Simulation summary

According to r2SCAN, Y6Te2S (C2/m) (remark: doubtful: the cell's symmetry or starting geometry may have kept it from a lower structure) has an average of the 6 shortest interatomic distances from the Y site of 3.297 Å.